Computed values

| formula | system | theory | remark | thermochemical threshold energy at 0 K [eV] |
|---|---|---|---|---|
| gas-phase ion-pair formation e⁻ + Si(O)HMe → SiHMe⁺ + O⁻ + e⁻ | - | B2GP-PLYP-D3(BJ)//ωB97X-D3(BJ) | not checked against measurements | 13.31 |
| SiH3⁻ formation via Se atom loss upon electron attachment to gas-phase Se(SiH3) | - | ωB97M-V//ωB97X-D3(BJ) | not checked against measurements | 1.74 |
| the gas-phase dissociative electron attachment e⁻ + SnEt2Cl2 → SnEtCl2 + C2H5⁻ | - | r²SCAN-D4//ωB97X-D3(BJ) | not checked against measurements | 2.79 |
| Br⁻ + SiClBrI⁺ ion-pair channel of gas-phase SiClBr2I under electron impact | - | ωB97M-V//ωB97X-D3(BJ) | not checked against measurements | 7.98 |
| the gas-phase dissociative ionization e⁻ + Hf(MeCp)2 → Hf(MeCp)⁺ + MeCp + 2 e⁻ | - | r²SCAN-D4//ωB97X-D3(BJ) | not checked against measurements; a ground state's spin is unsure | 10.32 |
| the gas-phase dissociative electron attachment e⁻ + MoClI → MoI⁻ + Cl | - | CCSD(T)//ωB97X-D3(BJ) | not checked against measurements | 2.34 |
| dissociative attachment process e + CH2(SiH3)2 → H + SiH3CH2SiH2⁻ in the gas phase | parent molecule: 1,3-disilapropane | CCSD(T)//ωB97X-D3(BJ) | not checked against measurements | 2.46 |
| dissociative ionization of gaseous SiOFBr into SiOBr + F⁺ + 2 e⁻ by electron impact | - | CCSD(T)//ωB97X-D3(BJ) | not checked against measurements | 23.42 |
| electron-impact fragmentation of Ti(GeH3)Cl3 gas into the anion TiCl3⁻ and the cation GeH3⁺ | - | r²SCAN-D4//ωB97X-D3(BJ) | not checked against measurements | 8.06 |
| gas-phase dissociative ionization e⁻ + Bi(NMe2) → Bi⁺ + NMe2 + 2 e⁻ | - | ωB97M-V//ωB97X-D3(BJ) | not checked against measurements; a ground state's spin is unsure; an atom's spin-orbit lowering may be too small | 8.78 |
| gas-phase reaction e + TiCl2(OH)2 → OH⁺ + TiCl2(OH) + 2e | - | CCSD(T)//ωB97X-D3(BJ) | not checked against measurements; some of this molecule's thresholds have a large triples correction | 17.44 |
| the gas-phase dissociative ionization e⁻ + WF5(NEtMe) → WF4(NEtMe)⁺ + F + 2 e⁻ | - | r²SCAN-D4//ωB97X-D3(BJ) | not checked against measurements | 12.20 |
| gas-phase ion-pair formation e⁻ + SnMe(OH) → SnMe⁺ + OH⁻ + e⁻ | - | B2GP-PLYP-D3(BJ)//ωB97X-D3(BJ) | not checked against measurements | 8.92 |
| gas-phase dissociative electron attachment e⁻ + PdCp(OH) → Pd(OH)⁻ + Cp | - | PBE0-D3(BJ)//ωB97X-D3(BJ) | not checked against measurements; a ground state's spin is unsure | 1.03 |
| gas-phase ion-pair formation e⁻ + GePhCl3 → GePhCl2⁺ + Cl⁻ + e⁻ | - | ωB97M-V//ωB97X-D3(BJ) | not checked against measurements | 7.60 |
| gas-phase ion-pair formation e⁻ + AlMe2(acac) → AlMe(acac)⁺ + CH3⁻ + e⁻ | acac: acetylacetonato | PBE0-D3(BJ)//ωB97X-D3(BJ) | not checked against measurements | 8.64 |
| dissociative electron ionisation of an isolated OsS3 molecule into OsS2⁺, atomic sulfur and 2 outgoing electrons | - | r²SCAN-D4//ωB97X-D3(BJ) | not checked against measurements | 13.67 |
| SF4 + F⁻ channel of DEA to gaseous SF5 | - | PBE0-D3(BJ)//ωB97X-D3(BJ) | not checked against measurements | -1.45 |
| the gas-phase dissociative ionization e⁻ + Zr(MeCp)(OMe) → Zr(MeCp) + OCH3⁺ (rearranged) + 2 e⁻ | - | r²SCAN-D4//ωB97X-D3(BJ) | not checked against measurements; a ground state's spin is unsure | 12.41 |
| gas-phase dissociative ionization e⁻ + Rh(NMe2)2 → Rh(NMe2)⁺ + NMe2 + 2 e⁻ | - | B2GP-PLYP-D3(BJ)//ωB97X-D3(BJ) | not checked against measurements; a ground state's spin is unsure | 9.66 |
| gas-phase dissociative ionization e⁻ + LuMe3 → LuMe2 + CH3⁺ + 2 e⁻ | - | PBE0-D3(BJ)//ωB97X-D3(BJ) | not checked against measurements | 12.70 |
| dissociative electron ionisation of an isolated HCNH molecule into HCN⁺, atomic hydrogen and 2 outgoing electrons | parent molecule: iminomethyl radical | PBE0-D3(BJ)//ωB97X-D3(BJ) | not checked against measurements | 14.36 |
| gas-phase dissociative ionization e⁻ + TaCl4(OiPr) → TaCl4⁺ + OiPr + 2 e⁻ | - | B2GP-PLYP-D3(BJ)//ωB97X-D3(BJ) | not checked against measurements | 11.47 |
| gas-phase dissociative ionization e⁻ + NHMe → CH3 + NH⁺ + 2 e⁻ | parent molecule: methylaminyl radical | CCSD(T)//ωB97X-D3(BJ) | not checked against measurements; a ground state's spin is unsure; spin-contaminated | 16.73 |
| dissociative attachment process e + SnHI → H + SnI⁻ in the gas phase | - | B2GP-PLYP-D3(BJ)//ωB97X-D3(BJ) | not checked against measurements | 0.94 |
| gas-phase ion-pair formation e⁻ + PH2(OtBu) → PH2⁻ + OtBu⁺ (rearranged) + e⁻ | - | ωB97M-V//ωB97X-D3(BJ) | not checked against measurements | 7.98 |
| gas-phase dissociative electron attachment e⁻ + InH3(PMe3) → InH3⁻ + PMe3 | - | ωB97M-V//ωB97X-D3(BJ) | not checked against measurements | 0.32 |
| the gas-phase dissociative electron attachment e⁻ + AlMe2(tBu) → AlMe2 + tBu⁻ | - | r²SCAN-D4//ωB97X-D3(BJ) | not checked against measurements | 2.83 |
| gas-phase dissociative electron attachment e⁻ + SnH3(NHMe) → SnH2(NHMe)⁻ + H | - | B2GP-PLYP-D3(BJ)//ωB97X-D3(BJ) | not checked against measurements | 1.17 |
| gas-phase ion-pair formation e⁻ + ZrCl2(OMe) → ZrCl2⁻ + OCH3⁺ (rearranged) + e⁻ | - | CCSD(T)//ωB97X-D3(BJ) | not checked against measurements | 10.97 |
| the gas-phase dissociative electron attachment e⁻ + SiI(OMe)3 → SiI(OMe)2 + OCH3⁻ | - | r²SCAN-D4//ωB97X-D3(BJ) | not checked against measurements | 3.35 |
| the gas-phase dissociative ionization e⁻ + ZrCl(OMe) → Zr(OMe)⁺ + Cl + 2 e⁻ | - | ωB97M-V//ωB97X-D3(BJ) | not checked against measurements; a ground state's spin is unsure | 11.09 |